DFT results

r2SCAN+rVV10 run on Cl diffusion in bulk Cu (remark: the same calculation in r2SCAN missed its lab check) finished: activation energy for diffusion (including any defect formation energy) = 1.57 eV
RPBE run on Ta diffusion in Mo (bulk) (remark: the same calculation in r2SCAN missed its lab check) finished: activation energy for diffusion (including any defect formation energy) = 4.02 eV
RPBE run on C diffusion in Ir (bulk) (remark: the same calculation in r2SCAN missed its lab check) finished: activation energy for diffusion (including any defect formation energy) = 1.49 eV
GGA-PBEsol run on O interface diffusion at the Mo(110) ∥ TiN(111) CSL interface (N termination), 14:13 surface unit cells, twist angle 0.8°, in-plane strain in TiN of 0.2% and -2.7% (remark: the same calculation in r2SCAN missed its lab check; an idealized interface) finished: Q ∥ [-111] (incl. any defect formation) = 1.70 eV, Q ∥ [1-12] (incl. any defect formation) = 1.70 eV
RPBE run on Ru transport along the Σ5 (001) twist grain boundary in fcc Rh (remark: the same calculation in r2SCAN missed its lab check) finished: Q ∥ [-130] (incl. any defect formation) = 1.90 eV
GGA-PBEsol run on S diffusion along the coincidence interface of Cu(111) with Ru(0001), matched at 13:12 surface cells, rotated by 16.1°, Ru strained by -2.7% and -2.7% (remark: the same calculation in r2SCAN missed its lab check; an idealized interface) finished: Q ∥ [-101] (incl. any defect formation) = 1.45 eV, Q ∥ [1-21] (incl. any defect formation) = 1.45 eV, activation energy difference relative to bulk diffusion, along the easiest direction = -0.17 eV, activation energy in the easiest direction minus the bulk value, plus the segregation energy = -0.74 eV
r²SCAN run on O diffusion along the coincidence interface of Ru(0001) with β-Si3N4(0001), 25:3 surface unit cells, twist angle 30°, in-plane strain in Si3N4 of 2.6% and 2.6% (remark: this method missed its lab check; an idealized interface) finished: Q ∥ [2-1-10] (incl. any defect formation) = 2.19 eV, Q ∥ [01-10] (incl. any defect formation) = 2.19 eV, activation energy difference relative to bulk diffusion, along the easiest direction = 1.06 eV, activation energy in the easiest direction minus the bulk value, plus the segregation energy = -2.39 eV
r²SCAN run on In diffusion along the Σ7 (21-30)[0001] symmetric tilt grain boundary in hcp Ru (remark: this method missed its lab check; may depend on the cell's width) finished: Q ∥ [4-510] (incl. any defect formation) = 4.54 eV, activation energy difference relative to bulk diffusion, along the easiest direction = -1.24 eV, activation energy in the easiest direction minus the bulk value, plus the segregation energy = -3.05 eV
r²SCAN run on Ru diffusion along the Cu(111)/Ta-terminated WC-type TaN(0001) coincidence interface, 4:3 surface unit cells, twist angle 30°, in-plane strain in TaN of -0.6% and -0.6% (remark: this method missed its lab check; an idealized interface; may depend on the cell's width) finished: Q ∥ [-101] (incl. any defect formation) = 1.75 eV, Q ∥ [1-21] (incl. any defect formation) = 1.75 eV, activation energy difference relative to bulk diffusion, along the easiest direction = -0.64 eV, activation energy in the easiest direction minus the bulk value, plus the segregation energy = -1.69 eV
GGA-PBEsol run on N diffusion in bulk bcc Ta (remark: the same calculation in r2SCAN missed its lab check) finished: activation energy for diffusion (including any defect formation energy) = 1.55 eV
GGA-PBEsol run on P diffusion along the coincidence interface of Ru(0001) with Ti-terminated TiN(111), matched at 16:13 surface cells, rotated by 13.9°, TiN strained by 0.3% and 0.3% (remark: the same calculation in r2SCAN missed its lab check; an idealized interface) finished: Q ∥ [2-1-10] (incl. any defect formation) = 3.85 eV, Q ∥ [01-10] (incl. any defect formation) = 3.85 eV, activation energy difference relative to bulk diffusion, along the easiest direction = -0.11 eV, activation energy in the easiest direction minus the bulk value, plus the segregation energy = -1.45 eV
r²SCAN run on interfacial diffusion of Hf along the N-terminated Cu(111)–TiN(111) coincidence boundary, 4:3 surface unit cells, twist angle 30°, in-plane strain in TiN of -2.4% and -2.4% (remark: this method missed its lab check; an idealized interface) finished: Q ∥ [-101] (incl. any defect formation) = 3.80 eV, Q ∥ [1-21] (incl. any defect formation) = 3.80 eV
RPBE+D4 run on W diffusion along the coincidence interface of Ru(0001) with two sheets of graphene, 13:16 interface supercell, layers twisted by 13.9°, graphene lattice strained -1% and -1% (remark: the same calculation in r2SCAN missed its lab check; an idealized interface; its electronic state is unsure; its dispersion energy is unsure) finished: Q ∥ [2-1-10] (incl. any defect formation) = 4.11 eV, Q ∥ [01-10] (incl. any defect formation) = 4.11 eV, activation energy difference relative to bulk diffusion, along the easiest direction = -1.61 eV, activation energy in the easiest direction minus the bulk value, plus the segregation energy = -1.99 eV
RPBE+D4 run on Th diffusion along the coincidence interface of Ir(111) with two sheets of graphene, matched at 13:16 surface cells, rotated by 13.9°, graphene strained by -0.5% and -0.5% (remark: the same calculation in r2SCAN missed its lab check; an idealized interface; its electronic state is unsure; its dispersion energy is unsure) finished: Q ∥ [-101] (incl. any defect formation) = 4.00 eV, Q ∥ [1-21] (incl. any defect formation) = 4.00 eV, activation energy difference relative to bulk diffusion, along the easiest direction = -0.07 eV, activation energy in the easiest direction minus the bulk value, plus the segregation energy = -4.68 eV
GGA-PBEsol run on grain boundary diffusion of Si along the Σ5 (310)[001] symmetric tilt grain boundary in fcc Al (remark: the same calculation in r2SCAN missed its lab check) finished: Q ∥ [001] (incl. any defect formation) = 0.44 eV, Q ∥ [1-30] (incl. any defect formation) = 0.84 eV, activation energy difference relative to bulk diffusion, along the easiest direction = -0.84 eV, activation energy in the easiest direction minus the bulk value, plus the segregation energy = -1.04 eV
r²SCAN run on N diffusion along the (10-11)[1-210] symmetric tilt grain boundary in hcp Ti (remark: this method missed its lab check) finished: Q ∥ [1-210] (incl. any defect formation) = 2.17 eV, Q ∥ [10-1-2] (incl. any defect formation) = 2.49 eV, activation energy difference relative to bulk diffusion, along the easiest direction = -0.34 eV, activation energy in the easiest direction minus the bulk value, plus the segregation energy = -0.40 eV
RPBE run on C diffusion along the coincidence interface of Ru(0001) with N-terminated WC-type TaN(0001), matched at 16:13 surface cells, rotated by 13.9°, TaN strained by 2.2% and 2.2% (remark: the same calculation in r2SCAN missed its lab check; an idealized interface) finished: Q ∥ [2-1-10] (incl. any defect formation) = 1.44 eV, Q ∥ [01-10] (incl. any defect formation) = 1.44 eV, activation energy difference relative to bulk diffusion, along the easiest direction = 0.04 eV, activation energy in the easiest direction minus the bulk value, plus the segregation energy = -0.49 eV
GGA-PBEsol run on P diffusion along the coincidence interface of Rh(111) with Si-terminated 3C-SiC(111), matched at 4:3 surface cells, rotated by 30°, SiC strained by 0.7% and 0.7% (remark: the same calculation in r2SCAN missed its lab check; an idealized interface) finished: Q ∥ [-101] (incl. any defect formation) = 1.84 eV, Q ∥ [1-21] (incl. any defect formation) = 1.84 eV, activation energy difference relative to bulk diffusion, along the easiest direction = -0.67 eV, activation energy in the easiest direction minus the bulk value, plus the segregation energy = -1.07 eV
r²SCAN run on Th diffusion along the Ir(111)/Ta-terminated WC-type TaN(0001) coincidence interface, 16:13 surface unit cells, twist angle 13.9°, in-plane strain in TaN of 2.7% and 2.7% (remark: this method missed its lab check; an idealized interface) finished: Q ∥ [-101] (incl. any defect formation) = 2.66 eV, Q ∥ [1-21] (incl. any defect formation) = 2.66 eV, activation energy difference relative to bulk diffusion, along the easiest direction = -0.33 eV, activation energy in the easiest direction minus the bulk value, plus the segregation energy = -1.00 eV
RPBE run on O diffusion along the coincidence interface of Ru(0001) with Si-terminated 3C-SiC(111), 4:3 surface unit cells, twist angle 30°, in-plane strain in SiC of 1.4% and 1.4% (remark: the same calculation in r2SCAN missed its lab check; an idealized interface) finished: Q ∥ [2-1-10] (incl. any defect formation) = 1.49 eV, Q ∥ [01-10] (incl. any defect formation) = 1.49 eV, activation energy difference relative to bulk diffusion, along the easiest direction = 0.50 eV, activation energy in the easiest direction minus the bulk value, plus the segregation energy = -2.09 eV
r²SCAN run on C diffusion along the coincidence interface of W(001) with TiN(001), matched at 8:9 surface cells, rotated by 45°, TiN strained by -0.2% and -0.2% (remark: this method missed its lab check; an idealized interface) finished: Q ∥ [010] (incl. any defect formation) = 1.95 eV, Q ∥ [-100] (incl. any defect formation) = 1.95 eV, activation energy difference relative to bulk diffusion, along the easiest direction = 0.35 eV, activation energy in the easiest direction minus the bulk value, plus the segregation energy = -2.35 eV
RPBE run on Ti diffusion along the Σ3 (112)[1-10] symmetric tilt grain boundary in bcc W (remark: the same calculation in r2SCAN missed its lab check) finished: Q ∥ [1-10] (incl. any defect formation) = 4.46 eV, Q ∥ [11-1] (incl. any defect formation) = 4.38 eV, activation energy difference relative to bulk diffusion, along the easiest direction = -0.60 eV, activation energy in the easiest direction minus the bulk value, plus the segregation energy = -0.45 eV
GGA-PBEsol run on interfacial diffusion of Pt along the Ti-terminated Rh(111)–TiN(111) coincidence boundary, 16:13 surface unit cells, twist angle 13.9°, in-plane strain in TiN of -0.4% and -0.4% (remark: the same calculation in r2SCAN missed its lab check; an idealized interface; metastable, as the host can rebuild around the defect) finished: Q ∥ [-101] (incl. any defect formation) = 3.57 eV, Q ∥ [1-21] (incl. any defect formation) = 3.57 eV, activation energy difference relative to bulk diffusion, along the easiest direction = -0.41 eV, activation energy in the easiest direction minus the bulk value, plus the segregation energy = -0.74 eV